crystal	space group	system	functional	remark	result
Mg$_{2}$In$_{7}$	No. 162	(0001) surface, thickness t = 14.4 Å	HSEsol	doubtful	near-Fermi-level density of states (DOS, window half-width ≈ 0.2 eV) 0.361 states/eV per atom
LaRh$_{2}$SbAs	No. 129	(100) surface, thickness t = 8.8 Å	MS1	-	near-Fermi-level density of states (DOS, window half-width ≈ 0.2 eV) 0.521 states/eV per atom
CSi$_{7}$	No. 12	(100) surface, thickness t = 3.7 Å	MS-B86bl	-	near-Fermi-level density of states (DOS, window half-width ≈ 0.2 eV) 0.395 states/eV per atom
MnFe$_{2}$Ni$_{3}$	No. 129	(101) surface, thickness t = 9.9 Å	r2SCAN meta-GGA	-	near-Fermi-level density of states (DOS, window half-width ≈ 0.2 eV) 0.576 states/eV per atom; spin polarization near E$_{F}$ -42.77 %; maximum site-projected spin moment 4.050 μB
CuZnAs	No. 216	(110) surface, thickness t = 10.1 Å	DFT (PBEsol)	-	near-Fermi-level density of states (DOS, window half-width ≈ 0.2 eV) 0.261 states/eV per atom
Pd$_{6}$AgZn$_{2}$	No. 69	(010) surface, thickness t = 10.9 Å	r2SCAN meta-GGA	-	near-Fermi-level density of states (DOS, window half-width ≈ 0.2 eV) 0.472 states/eV per atom
CoPt$_{2}$Ni	No. 25	-	HSE06 hybrid DFT	doubtful: the cells may be in different spin or electronic states, so their differences needn't come from the stated change	near-Fermi-level density of states (DOS, window half-width ≈ 0.2 eV) 0.393 states/eV per atom; spin polarization near E$_{F}$ -40.66 %; maximum site-projected spin moment 2.393 μB
Ti$_{2}$V$_{2}$Ir	No. 139	(101) surface, thickness t = 11.9 Å	DFT (PBEsol)	-	near-Fermi-level density of states (DOS, window half-width ≈ 0.2 eV) 1.000 states/eV per atom
MgZrPdAg	No. 216	-	HSE06 hybrid DFT	-	near-Fermi-level density of states (DOS, window half-width ≈ 0.2 eV) 0.655 states/eV per atom; mean Fermi velocity ⟨v$_{F}$⟩ 4.831 10⁵ m/s
Rh2Ge	Pnma	(100) surface, 10.8 Å film	SOGGA	-	near-Fermi-level density of states (DOS, window half-width ≈ 0.2 eV) 0.893 states/eV per atom
LaNiGa	P63/mmc	(11-20) surface, 8.5 Å film	MS0	-	near-Fermi-level density of states (DOS, window half-width ≈ 0.2 eV) 0.819 states/eV per atom
Zr$_{4}$NS	-	(110) thin film, ~8 Å slab cut parallel to {100} of the tetragonal parent structure, with Te occupying the outermost S sites	DFT (PBEsol)	-	near-Fermi-level density of states (DOS, window half-width ≈ 0.2 eV) 0.777 states/eV per atom
InSn3Se4	P4/mmm	-	BEEF-vdW	-	near-Fermi-level density of states (DOS, window half-width ≈ 0.2 eV) 0.204 states/eV per atom
Nb$_{2}$Ti$_{3}$C$_{5}$	No. 12	(100) surface, thickness t = 17.8 Å	DFT (PBEsol)	-	near-Fermi-level density of states (DOS, window half-width ≈ 0.2 eV) 0.318 states/eV per atom
Au3In3Sn2	-	(110) film, about 10 Å thick ({110} on the underlying tetragonal axes), with Sb for the outermost In	r2SCAN meta-GGA	-	near-Fermi-level density of states (DOS, window half-width ≈ 0.2 eV) 0.377 states/eV per atom
Ta$_{5}$Mo$_{2}$	-	(001) thin film, ~14 Å slab cut parallel to {310} of the cubic parent structure, with Nb occupying the outermost Ta sites	r2SCAN meta-GGA	-	near-Fermi-level density of states (DOS, window half-width ≈ 0.2 eV) 0.836 states/eV per atom
Mn2Co	I41/amd	(001) surface, 5.2 Å film	HISS	not the ground state	near-Fermi-level density of states (DOS, window half-width ≈ 0.2 eV) 0.234 states/eV per atom; spin polarization near E$_{F}$ 25.05 %; maximum site-projected spin moment 4.022 μB
HfAg	No. 129	(001) surface, thickness t = 6.5 Å	r2SCAN meta-GGA	-	near-Fermi-level density of states (DOS, window half-width ≈ 0.2 eV) 1.799 states/eV per atom
Ti$_{3}$CuGa$_{3}$	No. 12	(001) surface, thickness t = 13.4 Å	HSE06 hybrid DFT	-	near-Fermi-level density of states (DOS, window half-width ≈ 0.2 eV) 0.475 states/eV per atom
BaPdAgZn	No. 160	(11$\bar{2}$0) surface, thickness t = 4.5 Å	HSE06 hybrid DFT	-	near-Fermi-level density of states (DOS, window half-width ≈ 0.2 eV) 0.394 states/eV per atom
NbMo2S2Se4	Cm	-	OFR2	-	near-Fermi-level density of states (DOS, window half-width ≈ 0.2 eV) 0.396 states/eV per atom
VMo4	C2/m	(100) surface, 12.6 Å film	DFT (PBEsol)	-	near-Fermi-level density of states (DOS, window half-width ≈ 0.2 eV) 0.721 states/eV per atom
MgZr	P4/nmm	(101) surface, 8.7 Å film	rev-vdW-DF2	-	near-Fermi-level density of states (DOS, window half-width ≈ 0.2 eV) 1.070 states/eV per atom
LaCoPO	No. 129	(100) surface, thickness t = 7.8 Å	DFT-LDA	-	near-Fermi-level density of states (DOS, window half-width ≈ 0.2 eV) 0.371 states/eV per atom; maximum site-projected spin moment 0.000 μB